Calculated properties

1. ZnMg2O3 (P-3m1), -1% uniaxial strain along [0001]: PBEsol average lateral strain 0.216 %
2. GeSb2S4 (R3m), +0.5% uniaxial strain along [0001]: r2SCAN+rVV10 average lateral strain -0.079 %
3. CoTiSi (P-62m), -1% uniaxial strain along [1-100]: PBEsol average lateral strain 0.291 %
4. WHfLi2O6 (R3), +3.6% uniaxial strain along [0001]: PBE average lateral strain -1.004 %
5. Pt3SSe5 (P3m1), -0.5% uniaxial strain along [11-20]: PBE+D3(BJ) average lateral strain 0.199 %
6. zirconium dioxide (ZrO2) (P42/nmc), +1% uniaxial strain along [110]: PBE average lateral strain -0.198 %
7. Na3As-type sodium antimonide, +1% uniaxial strain along [1-100]: PBEsol average lateral strain -0.205 %
8. 2H-silicon carbide, -1% uniaxial strain along [0001]: PBE average lateral strain 0.087 %
9. Sn3MgO4 (Cm), +1.2% uniaxial strain along [001]: PBE+D3(BJ) average lateral strain -0.155 %
10. GaZn5 (P-6m2), -4.5% uniaxial strain along [1-100]: PBEsol average lateral strain 1.996 %
11. CuBa2HgO4 (P4/mmm), +1.5% uniaxial strain along [100]: PBEsol (remark: doubtful) average lateral strain -0.423 %
12. Mo2TiSi2C5 (R3m), +3% uniaxial strain along [1-100]: PBE average lateral strain -0.813 %
13. SnSi3 (P3m1), +1.2% uniaxial strain along [1-100]: r2SCAN average lateral strain -0.216 %
14. Zr3CN (R-3), -1.6% uniaxial strain along [0001]: r2SCAN average lateral strain 0.389 %
15. Ga3In4PAs6 (R3m), -1% uniaxial strain along [0001]: PBE average lateral strain 0.222 %
16. GeSiO4 (I41md), -1% uniaxial strain along [110]: PBEsol average lateral strain 0.321 %
17. Ti3Hf4N7 (R-3m), +3% uniaxial strain along [0001]: r2SCAN average lateral strain -0.819 %
18. VLiO2 (I41/amd), -2.4% uniaxial strain along [110]: PBE average lateral strain 0.758 %
19. ZnGeN2 (P3m1), +1.6% uniaxial strain along [11-20]: PBE average lateral strain -0.386 %
20. Mo4W3 (R3m), -0.75% uniaxial strain along [0001]: PBEsol average lateral strain 0.255 %
21. zirconium mononitride (ZrN) (P63/mmc), -0.5% uniaxial strain along [0001]: PBEsol average lateral strain 0.097 %
22. TiHfSe4 (P-3m1), +1% uniaxial strain along [11-20]: r2SCAN+D3(BJ) average lateral strain -0.205 %
23. hexagonal WO3 (P6/mmm), +1% uniaxial strain along [1-100]: PBEsol average lateral strain -0.132 %
24. PbAlGeH (P3m1), +3% uniaxial strain along [0001]: PBEsol average lateral strain -0.641 %